Computed values

Crystal & System & Functional & Minimum H-Cu distance between adsorbate H and surface Cu [Å] \\
\hline
WCp2H2 adsorbed on bare Cu(111) & coverage 1.14 per nm², intact & rev-vdW-DF2 & 1.85 \\